Task: estimate the r2SCAN meta-GGA result for coesite (SiO2) (space group C2/c).
Answer: STH level depth 1.96 eV and self-trapping energy EST of a hole 0.595 eV

Task: estimate the r2SCAN+D4 result for LiH2SeI (space group Pmma).
Answer: formation energy -0.5 eV atom⁻¹

Q: What does r2SCAN+rVV10 give for ZnCu3Mg2 (space group P63/mmc)?
A: The net magnetization is 0.0 μ_B/atom.

Q: What does r2SCAN+rVV10 give for Bi8ZrAs7S24 (space group P1)?
A: The mean atomic volume is 24 Å³ per atom.

Task: estimate the r2SCAN meta-GGA result for GdSi2 (space group I41/amd).
Answer: maximum local magnetic moment 7.08 μ_B, saturation magnetic polarisation Js 0.00 T, absolute DOS spin polarization at EF 0.00 % and ferromagnetic stabilization energy relative to the lowest competing magnetic order -31 meV per magnetic atom

Task: estimate the r2SCAN meta-GGA result for the (1-11) face of Ga31TlO48 (space group P1).
Answer: surface energy per unit area 1.3 J m-2

Task: estimate the RPBE result for the (110) face of SnZnNi2 (space group Fm-3m) (slab: large).
Answer: Ead of H using RPBE -0.253 eV

Q: What does DFT (PBEsol) give for Hf2AsTe2 (space group R-3m)?
A: The net magnetization is 0.0 μ_B/atom.

Task: estimate the r2SCAN meta-GGA result for TlPd3 (space group Pm-3m).
Answer: mass density 13.12 g/cc, decomposition energy ΔEd (compound minus competing phases) 35 meV atom⁻¹, cohesive energy 3.81 eV atom⁻¹ and Fermi-level density of states 0.86 per eV per atom

Task: estimate the the study of a defect in HSE06 (with r2SCAN+rVV10's lattice and size correction) result for Mo_Bi in Bi2SrO4 (space group C2/m).
Answer: EC − ED (HSE06) 1.24 eV and deepest defect transition level measured from the nearer of the VBM and CBM (HSE06) 1.80 eV

Q: What does r2SCAN meta-GGA give for RbDyZnTe3 (space group Cmcm)?
A: The mass density is 5.52 g/cc and the decomposition energy ΔEd (compound minus competing phases) is -4 meV atom⁻¹.

Task: estimate the HSE06 hybrid DFT result for chalcopyrite GaCuS2.
Answer: theoretical electronic band gap 2.2 eV
In experiments on it, the band gap is 2.54 eV (chalcopyrite, single crystal, 10 K, A-exciton series limit, E parallel c, exciton reflectivity spectra).

Task: estimate the r2SCAN meta-GGA result for Al3O3N (space group R-3m).
Answer: mass density 3.74 g/cc, decomposition energy ΔEd (compound minus competing phases) 57 meV atom⁻¹ and cohesive energy 6.21 eV atom⁻¹
In the lab, Al3O3N (cubic, Fd-3m) shows a density of 3.78 g/cm³ (calculated from lattice parameter).

Q: What does DFT (PBEsol) give for Ga3Ta5 (space group I4/mcm)?
A: The bulk modulus is 198 GPa.

Task: estimate the r2SCAN meta-GGA result for the (100) face of Y4SiSe3 (space group I4/mmm).
Answer: electron work function 2.8 eV

Q: What does r2SCAN meta-GGA give for HfCa2O4 (space group Pbam)?
A: The minimum swap energy ΔE_swap over pairs of unlike atoms is 1.33 eV.